Computed values

InGa<sub>2</sub>P<sub>2</sub>As [P1, triclinic] | GGA-PBEsol | mean atomic volume: 22.6 Å³ per atom
L10 NiFe [P4/mmm, tetragonal], -3% uniaxial strain along [100] | HSE06 hybrid DFT | lowest optical phonon frequency at Γ (imaginary shown as negative): 217.6 1/cm
PbB<sub>2</sub>SiO<sub>6</sub> [R-3, rhombohedral] | r2SCAN+rVV10 | calculated smallest direct gap: 5.256 eV
YCuIn3 [Fmm2] | PET-MAD-S 1.6 (machine-learned potential) | mean atomic volume: 22.6 Å³ per atom